- orthorhombic SrRuO3(100) on a cubic LaAlO3(110) substrate: r2SCAN+rVV10 minimum atom–atom distance between film and substrate 1.91 Å, interfacial dipole energy -0.187 eV
- Be5Pt3Ti4 [Amm2]: r²SCAN net magnetic moment μ 0.00 μB/atom
- cubic Si(110) on a rhombohedral Sr3V2O8(01-12) substrate: r2SCAN+rVV10 W_sep 1.40 J/m2, minimum atom–atom distance between film and substrate 1.75 Å, interfacial dipole energy 2.19 eV
- cubic LiCl(100) on a cubic Lu2O3(100) substrate: r2SCAN+rVV10 W_sep 0.883 J/m2, minimum atom–atom distance between film and substrate 1.75 Å, interfacial dipole energy -0.706 eV
- SnSc3N [Pm-3m]: r²SCAN formation energy from the elements -1.29 eV atom⁻¹
- MnTi3N4 [R-3m]: r²SCAN net magnetic moment μ 0.00 μB/atom
- trigonal MgCl2(0001) on rhombohedral SbI3(0001): r2SCAN+rVV10 with HSE06 band edges valence band offset ΔEv (positive if lower in SbI3) -2.75 eV, conduction band offset ΔEc (positive if lower in SbI3) 2.06 eV
- orthorhombic Mo2C(010) on a cubic Li3Sb(111) substrate: r2SCAN+rVV10 (remark: this method failed a lab check: work of separation) W_sep 2.00 J/m2
- Cr5ZnS6 [P-31m], (10-10) facet: r²SCAN surface energy γ 0.61 J/m2
- monoclinic ZnWO4(110) on tetragonal AgAlTe2(110): r2SCAN+rVV10 with HSE06 band edges valence band offset ΔEv (positive if lower in AgAlTe2) -3.90 eV, conduction band offset ΔEc (positive if lower in AgAlTe2) -1.52 eV
- P4/nmm BiOBr(001) on P42/nmc HgI2(001): r2SCAN+rVV10 with HSE06 band edges valence band offset ΔEv (positive if lower in HgI2) -1.49 eV, conduction band offset ΔEc (positive if lower in HgI2) -0.468 eV
- trigonal CaI2(0001) on an InSe(0001) (P63/mmc) substrate: r2SCAN+rVV10 W_sep 0.155 J/m2, minimum atom–atom distance between film and substrate 3.83 Å, interfacial dipole energy -0.158 eV
- a-Si0.5Y0.5O1.27N0.32 gate dielectric on 4H-SiC: dielectric-dependent PBE0 (remark: a learned potential made the glass) calculated insulator band gap 5.74 eV
- cubic CaS(100) on a hexagonal SrIn2P2(10-12) substrate: r2SCAN+rVV10 W_sep 0.788 J/m2, minimum atom–atom distance between film and substrate 2.17 Å, interfacial dipole energy -1.74 eV
- HfPa2SiN2 [I41/amd], temperature: 300: Boltzmann equation in r2SCAN (remark: without scattering by electrons; metallic, and in good metals electrons carry most of the heat; the lattice part leaves out scattering by electrons, so may be too high) average lattice thermal conductivity at 300 K from the Boltzmann transport equation with r2SCAN 39.80 W/(m K)
- V3B [Cmcm], partner: MgO(001), face: (0 1 0): r²SCAN r²SCAN work of adhesion Wad with MgO(001) 2.31 J/m2, Wad/W_coh on MgO(001) (r2SCAN) 0.42, interface energy with MgO(001) (r2SCAN) 1.55 J/m2
- Hf7SiO16 [P-4m2]: r²SCAN volume 10.8 Å^3/atom
- tetragonal ZrO2(100) on an orthorhombic BiGaO3(001) substrate: r2SCAN+rVV10 W_sep 1.29 J/m2, minimum atom–atom distance between film and substrate 2.09 Å, interfacial dipole energy -0.624 eV
- PtS2/MoS2 bilayer: r2SCAN+rVV10 binding energy between the layers 16.1 meV/Å^2, interlayer distance d 3.40 Å, interface dipole potential step 0.0116 eV
- Fm-3m ZrC(100) on I41/amd YSi2(103): r2SCAN+rVV10 W_sep 1.91 J/m2, minimum atom–atom distance between film and substrate 1.85 Å, ΔΦ (ZrC relative to YSi2) -0.185 eV
- Fm-3m MgO(100) on I4/mmm Ba2PbO4(112), fit 2: r2SCAN+rVV10 W_sep 0.719 J/m2, minimum atom–atom distance between film and substrate 2.06 Å, interfacial dipole energy 0.965 eV
- hexagonal AlN(10-10) on orthorhombic ScAlN2(100) [wurtzite (11-20)]: r2SCAN+rVV10 with HSE06 band edges valence band offset ΔEv (positive if lower in ScAlN2) -2.15 eV, conduction band offset ΔEc (positive if lower in ScAlN2) -0.715 eV
- Fm-3m Ag(110) on Im-3 IrAs3(110), fit 3: r2SCAN+rVV10 with HSE06 band edges (remark: this method failed a lab check: a barrier's change between two metals on one substrate) Schottky barrier height for electrons 1.07 eV, Schottky barrier height for holes -0.343 eV
- Bi2Mg4O9 [R-3c]: r²SCAN formation energy from the elements -1.84 eV atom⁻¹
- tetragonal AlGaAs2(100) [zincblende (110)] on a monoclinic ZrMo2O8(001) substrate: r2SCAN+rVV10 W_sep 0.879 J/m2, minimum atom–atom distance between film and substrate 1.80 Å, interfacial dipole energy 0.146 eV
- a-HfO2 with a Mg3Ir metal gate: r²SCAN (remark: a learned potential made the glass) work function of the separated electrode 3.34 eV
- In2PtRu2Hf [P4/mmm], partner: GaN(10-10): r2SCAN with HSE06's edges ΦBn on GaN(10−10) (r2SCAN, HSE06 band edges) 1.68 eV, p-type Schottky barrier height on GaN(10−10) (r2SCAN with HSE06 band edges) 1.52 eV
- Al6NbZr [P4/mmm]: r2SCAN+rVV10 Wad on Al(001) (r²SCAN+rVV10) 3.70 J/m2
- film of trigonal Ti2O(01-11) on hexagonal Li3P(10-10): r2SCAN+rVV10 with HSE06 band edges (remark: this method failed a lab check: a barrier's change between two metals on one substrate) Schottky barrier height for electrons -0.143 eV, Schottky barrier height for holes 1.43 eV
- NbZr3N [Pm-3m]: r²SCAN density 6.95 g/cm^3, energy above the convex hull of competing phases 78 meV atom⁻¹, cohesive energy 6.41 eV atom⁻¹, DOS at the Fermi level 0.57 per eV per atom
- film of cubic SrTl(110) on cubic SrTiO3(110): r2SCAN+rVV10 with HSE06 band edges (remark: this method failed a lab check: a barrier's change between two metals on one substrate) Schottky barrier height for electrons 0.0830 eV, Schottky barrier height for holes 3.25 eV
- film of hexagonal Zn(0001) on cubic BeS(110), coincidence cell 3: r2SCAN+rVV10 with HSE06 band edges (remark: this method failed a lab check: a barrier's change between two metals on one substrate) Schottky barrier height for electrons 1.00 eV, Schottky barrier height for holes 3.08 eV